Q: What does HSE06 hybrid DFT give for substitutional titanium on the hafnium site complexed with substitutional lanthanum on the hafnium site in hafnium zirconium oxide HfZrO4 [Pc, No. 7] (polar orthorhombic phase, Hf and Zr in alternate (001) planes, charge 0, spin 1/2, about C1 symmetry, nucleus: Zr with 7 O at 2.03 to 2.29 Å, 2.26 Å from the atom with the most spin) (remark: hardly checked against measurements for such a metal; a lower, rearranged state exists; the isotropic part lacks core polarization)?
A: The ⁹¹Zr anisotropic hyperfine coupling constant b (A∥ = a + 2b) is -0.40 MHz.

Task: estimate the HSE06 hybrid DFT result for Sr on Hf's site next to interstitial Cu in monoclinic HfO2 [P21/c] (charge +2, spin 1/2, about C1 symmetry, nucleus: Hf with 7 O at 2.03 to 2.26 Å, 3.12 Å from the atom with the most spin) (remark: the isotropic part lacks core polarization).
Answer: isotropic component of the ¹⁷⁷Hf hyperfine tensor -6.49 MHz and ¹⁷⁷Hf anisotropic hyperfine parameter b (A∥ = a + 2b) -0.31 MHz

Task: estimate the binary-encounter-Bethe (BEB) theory on G0W0 levels//ωB97X-D3(BJ) result for gaseous SiH2(OH) (name: dihydrido(hydroxo)silicon) (remark: not checked against measurements).
Answer: total electron-impact ionization cross section Q_ion(70 eV) 6.09 Å², total electron-impact ionization cross section Q_ion(100 eV) 5.88 Å², total electron-impact ionization cross section Q_ion(200 eV) 4.63 Å², total electron-impact ionization cross section Q_ion(500 eV) 2.70 Å² and total electron-impact ionization cross section Q_ion(1000 eV) 1.63 Å²

Q: What does HSE06 hybrid DFT give for Al2SiO5/GaN(0001) interface with a nearby nitrogen vacancy (in the GaN, 1.5 Å away from interface 1 with Al2SiO5, gallium face (0001)) (remark: one site in one model; the defect moves or rebonds away from this site; this method missed its lab check)?
A: The E(+1/-1) − E_V, with E_V of GaN is 3.10 eV.

Q: What does ωB97M-V//r²SCAN+rVV10 give for acetic acid adsorbed on amorphous Si3N4 with 4.3 F and 4.3 NH per nm² (undissociated, 0.86 molecules/nm²) (remark: not checked against measurements; one small patch, and a learned potential made the glass; the surface is metastable, as it has a lower form; at best metastable, as a reacted form is lower in r2SCAN+rVV10)?
A: The adsorption energy, negative when adsorption is favourable is -0.80 eV.

Task: estimate the r2SCAN meta-GGA result for GaP (F-43m) with Ge on 3.12% of the P sites (7.7×10²⁰ cm⁻³) (periodic array of neutral dopants, at the undoped r2SCAN lattice, no spin-orbit coupling) (remark: the same calculation in HSE06 missed its lab check).
Answer: optical effective mass of holes m*_opt 0.460 m_e and plasma energy E_p without background dielectric screening 1.52 eV

Q: What does PBEsol on HSE06 geometries give for Rh on Ti's site in rutile TiO2 [P42/mnm] (charge 0, spin 1/2, about C2h symmetry, nucleus: O with 2 Ti at 1.90 to 1.96 Å and 1 Rh at 2.00 Å, 2.0 Å from the atom with the most spin, mean of 2 alike)?
A: The isotropic ¹⁷O HFCC is -1.17 MHz, the anisotropic ¹⁷O hyperfine coupling constant b (A∥ = a + 2b) is -3.96 MHz, the ¹⁷O NQCC is -4.80 MHz and the atomic spin population (Voronoi partitioning) is 0.020 electrons.

Task: estimate the r2SCAN meta-GGA result for Ta impurity at the Σ5 (310)[001] symmetric tilt grain boundary in face-centered cubic Ir (one impurity atom per 0.94 nm²) (remark: this method missed its lab check).
Answer: energy change on moving the solute from a substitutional site in bulk Ir to the most stable segregation site -0.35 eV

Task: estimate the r²SCAN+rVV10 result for lutetium-doped Hf0.5Zr0.5O2, antipolar orthorhombic phase (Pbca), 6.25% of cation sites doped, 1.56% of oxygen sites vacant as compensation (in-plane lattice fixed to the polar phase's (111) plane at -2% biaxial strain, most stable orientation of this phase, one Hf15Zr15Lu2O63 special quasirandom structure).
Answer: average AIM (Bader) charge of Lu 2.19 e, average AIM (Bader) charge of Hf 2.72 e, average AIM (Bader) charge of Zr 2.68 e and average AIM (Bader) charge of O -1.36 e

Q: What does PBE0-D3(BJ)//ωB97X-D3(BJ) give for the gas-phase oxidative-addition pathway from RhCl3 + H2S to RhH(SH)Cl3 (remark: the same calculation in ωB97M-V missed its lab check on transition metals' reaction enthalpies; a ground state's spin is unsure; a species has a lower, rearranged form)?
A: The enthalpy of reaction at 298 K is -20.8 kJ/mol.

Q: What does r2SCAN meta-GGA give for a Ga atom (bonded to 4 O; 3.71 Å from the defect) at an O vacancy holding one H (charge -1; as H on metal; the missing O was bonded to 2 Ga and 1 Zn; nearest metals Ga at 1.2 Å, Ga at 1.8 Å, Zn at 2.1 Å, Ga at 3.4 Å and Ga at 3.7 Å) in amorphous Ga-Zn oxide (Ga:Zn = 1:1) (remark: such values missed their lab check; a learned potential made the glass; metals trap two of the electrons)?
A: The ⁷¹Ga quadrupolar coupling constant C_Q is 15.4 MHz and the quadrupolar asymmetry parameter η_Q is 0.64.

Task: estimate the HISS result for substitutional zirconium on the aluminum site in corundum (Al2O3) (net spin moment: 0 μB for charge +1, 1 μB for charge 0) (remark: such values missed their lab check).
Answer: reorganization energy in charge state +1, from the optimized geometry of charge state 0 1.23 eV, mean number of phonons emitted (Huang–Rhys factor) on relaxing in charge state +1 from the charge 0 geometry 15, energy of the effective phonon mode at charge +1, 1D configuration coordinate for the +1/0 transition 76 meV, reorganization energy in charge state 0, from the optimized geometry of charge state +1 1.24 eV, mean number of phonons emitted (Huang–Rhys factor) on relaxing in charge state 0 from the charge +1 geometry 15 and energy of the effective phonon mode at charge 0, 1D configuration coordinate for the +1/0 transition 74 meV

Task: estimate the TASK result for Hf-on-Ga substitutional defect near the amorphous HfO2/amorphous InGa3Zn2O8 heterointerface (5-coordinated site (all O) in amorphous InGa3Zn2O8, 6.2 Å away from interface 1) (remark: one site in one model; shallow levels aren't counted).
Answer: Fermi-level-independent charge state in the band gap of amorphous InGa3Zn2O8 1 e

Q: What does r2SCAN meta-GGA give for an O atom (bonded to 4 In; 3.55 Å from the defect) at two interstitial H from a split H2 (charge 0; as one H on metal and a hydroxyl; the metals nearest to either H are Zn at 1.6 Å, Zn at 2.4 Å, In at 2.5 Å, Zn at 2.6 Å and In at 2.7 Å) in indium zinc oxide (amorphous, 2 In per 1 Zn) (remark: not checked against measurements; a learned potential made the glass; with the core hole its sign may differ)?
A: The initial-state ΔBE(O 1s) vs. the O mean in the defect-free film is -0.13 eV and the ΔE_B(O 1s, initial state) with respect to the same site in the defect-free cell is 0.11 eV.

Task: estimate the r²SCAN+rVV10 result for a surface Zr atom (bonded to 6 O, and to Cl of the adsorbate; 1.3 Å below the adsorbate-free surface's top heavy atom; one of 4 alike) beside reacted PCl3 (split into Cl2P (on O and Zr) and Cl (on Zr)) on clean monoclinic ZrO2(-111) surface (coverage 0.75 × 10¹⁴ cm⁻²) (remark: other products may be lower).
Answer: shortest Zr–O bond length 2.05 Å, longest Zr-O bond distance 2.21 Å and Zr–Cl bond length to the adsorbate 2.65 Å

Q: What does HSE06 hybrid DFT give for an interstitial nitrogen atom in indium aluminum arsenide InAl3As4 [P-43m, No. 215] (ordered alloy) (remark: a lower state may be missing; this method missed its lab check)?
A: The highest thermodynamically stable charge state is 1 e and the lower end of the stable charge-state range is -3 e.

Task: estimate the DFT-LDA result for perovskite LaLuO3 ((111) film at +2% biaxial strain, space group P21/c, pseudocubic axes a ≤ b ≤ c) (remark: not checked against measurements).
Answer: lattice constant a 4.114 Å, lattice parameter b 4.114 Å, unit-cell dimension c 4.161 Å, V_cell/Z 70.36 Å^3, mean metal–anion–metal bridging angle between octahedra 142.5 ° and largest cell-angle deviation Δθ_max from 90° 2.0 °

Q: What does r2SCAN meta-GGA give for an O atom (bonded to 2 In and 2 Zn; 3.12 Å from the defect) at an O vacancy holding one H (charge -1; as H on metal; the missing O was bonded to 4 Zn; nearest metals Zn at 1.8 Å, Zn at 1.9 Å, Zn at 2.1 Å, Zn at 2.1 Å and Ga at 3.5 Å) in amorphous In-Ga-Zn-O (In:Ga:Zn = 5:1:6) (remark: such values missed their lab check; a learned potential made the glass; it may ionize in a larger cell; metals trap two of the electrons, and in HSE06 such forms are almost never as stable as charge +1)?
A: The C_Q (e²qQ/h) of ¹⁷O is -1.71 MHz and the quadrupolar asymmetry parameter η_Q is 0.33.

Task: estimate the r²SCAN+rVV10//rev-vdW-DF2 result for the reaction SiBrCl* → SiBr* + Cl* on Si-terminated ZrSi2(021) (axes c < a < b) (remark: not checked against measurements).
Answer: energy of reaction with all species adsorbed separately -0.91 eV

Task: estimate the r²SCAN on HSE06 geometries result for P on Si's site in ZrSiO4 [I41/amd] (charge 0, spin 1/2, about Cs symmetry, nucleus: Zr with 8 O at 2.19 to 2.33 Å, with the most spin) (remark: not checked against measurements; this charge is never the stable one).
Answer: quadrupole interaction constant eQV_zz/h for zirconium-91 -45.4 MHz

Task: estimate the TASK result for a regular arsenic-arsenic bond near the interface of Al2O3 with the arsenic-terminated (001) face of In0.5Ga0.5As (interface 2: In0.5Ga0.5As(001)/Al2O3, lower In0.5Ga0.5As face, As termination, 1.2 Å into In0.5Ga0.5As) (remark: one site in one model; shallow levels aren't counted; a lower state of another sort isn't counted).
Answer: charge state stable throughout the band gap of In0.5Ga0.5As 0.00 e

Task: estimate the r²SCAN-D4//ωB97X-D3(BJ) result for the gas-phase ligand exchange SiH2(CH3)(N(CH3)2) + AlH3 → SiH3N(CH3)2 + AlH2(CH3) (remark: not checked against measurements).
Answer: enthalpy of the singlet transition state relative to the separated reactants at 298 K 37.1 kJ/mol

Task: estimate the r²SCAN+rVV10 result for MoF6/GaN(0001) with OH and H2O on the top-layer Ga atoms in a 3:1 ratio (undissociated, 0.95 molecules/nm²) (remark: partly dissociated, with a bond stretched by over 18%; the slab has an unscreened polarization field; the surface is metastable, as it has a lower form; at best metastable, as a reacted form is lower in r2SCAN+rVV10; a bond of the surface opens).
Answer: minimum Mo-O distance between adsorbate Mo and surface O 1.77 Å, shortest hydrogen bond donated by surface O-H groups, H···F distance 1.62 Å and maximum adsorption-induced Mo–F bond length change 0.443 Å

Q: What does LAK on r²SCAN geometries give for an O atom (bonded to 3 In and 1 Ga; 2.91 Å from the defect) at interstitial H (charge -1; as H on metal; nearest metals Ga at 1.7 Å, In at 1.9 Å, Ga at 3.0 Å, In at 3.2 Å and In at 3.4 Å) in amorphous In-Ga oxide (In:Ga = 2:1) (remark: such values missed their lab check; a learned potential made the glass; the structure isn't a minimum in HSE06; usually not the lowest form at this charge)?
A: The C_Q (e²qQ/h) of ¹⁷O is -1.83 MHz.

Q: What does r²SCAN+rVV10//rev-vdW-DF2 give for the elementary step HCO* + * → CH* + O* on NiAl(100) with Al termination (remark: not checked against measurements)?
A: The energy of reaction with all species adsorbed separately is -1.06 eV.

Task: estimate the harmonic transition-state theory on optB88-vdW//rev-vdW-DF2 result for the conversion of surface-bound Zn(C2H5)2 and WO2Cl2 into surface-bound Zn(C2H5)2Cl and WO2Cl on W(110) (remark: the same calculation in rev-vdW-DF2 missed its lab check on barriers; a pose with a barely broken bond is lower; the path's real top is probably higher; only an estimate, as no saddle converged).
Answer: log10 of the forward rate coefficient in s⁻¹ per surface site at 200 °C, for unit coverages of the reactants -3.5, log10 of the forward rate coefficient in s⁻¹ per surface site at 300 °C, for unit coverages of the reactants -0.6 and log10 of the forward rate coefficient in s⁻¹ per surface site at 400 °C, for unit coverages of the reactants 1.4

Q: What does HSE06 on r²SCAN geometries give for an O atom (bonded to 2 In and 2 Zn; 2.96 Å from the defect) at interstitial H (charge +1; as a hydroxyl; nearest metals Zn at 2.2 Å, Zn at 2.3 Å, Zn at 2.4 Å, Zn at 2.5 Å and Zn at 2.6 Å) in indium zinc oxide (amorphous, 1 In per 5 Zn) (remark: such values missed their lab check; a learned potential made the glass)?
A: The C_Q (e²qQ/h) of ¹⁷O is 2.17 MHz.

Task: estimate the rev-vdW-DF2 result for the band of the symmetric C-H stretch of CH3 bonded to Si (3 modes per cell) at the reacting site before the step O-SiMe3* + SiCl4 → O-SiCl3* + SiMe3Cl (earlier: SiMe3(NMe2) binds at O-H and loses NMe2 as HNMe2) on α-cristobalite SiO2(101) with 4.9 single silanols per nm² (1.6 nm² cell) (remark: not checked against measurements).
Answer: integrated IR absorption intensity per cell, polarised along the surface normal 2.5 km/mol

Q: What does r²SCAN with semicore states give for a Zn atom (bonded to 4 O at 1.91 to 2.16 Å) in amorphous In-Ga-Zn oxide (In:Ga:Zn = 2:1:3) (defect-free, quenched sample 5) (remark: such values missed their lab check; a learned potential made the glass)?
A: The QCC C_Q for Zn-67 is 34.8 MHz.

Q: What does DFT (PBEsol) give for an interstitial gallium atom in zinc-blende AlAs (at the global minimum of its migration energy profile) (remark: not checked against measurements)?
A: The one third of the trace of the isotropic elastic dipole tensor, Tr(P)/3, in the +1 charge state with the Fermi energy at the valence-band edge (positive if the defect expands the lattice) is 6.6 eV.

Q: What does RPBE//r²SCAN+rVV10 give for the ligand transfer F* + Al(CH3)3 → CH3* + AlF(CH3)2, which hands CH3 to a top Zr atom (originally bonded to 6 F; already with 1 CH3 in place of as many F) on β-ZrF4(100) surface (surface unit cell of 1.54 nm²) (remark: not checked against measurements; the product has a lower form)?
A: The reaction energy from the most stable bound state found to the separated products is 0.78 eV.

Q: What does r²SCAN on HSE06 geometries give for substitutional phosphorus on the silicon site complexed with substitutional lanthanum on the hafnium site in zircon-type HfSiO4 (charge -1, spin 1/2, about C1 symmetry, nucleus: Hf with 8 O at 2.11 to 2.27 Å, 3.68 Å from the atom with the most spin) (remark: this charge is never the stable one; the isotropic part lacks core polarization)?
A: The isotropic component of the ¹⁷⁷Hf hyperfine tensor is 5.90 MHz and the ¹⁷⁷Hf anisotropic hyperfine parameter b (A∥ = a + 2b) is 0.50 MHz.